crystal, space group, theory, excess enthalpy over a mechanical mixture of P63/mmc ScCuO₂ and P63/mmc ScAgO₂ [meV per atom], harmonic mean of the directional hole effective masses [mₑ]
Sc2CuAgO4, C2/m, GGA-PBEsol, 13.19, 1.292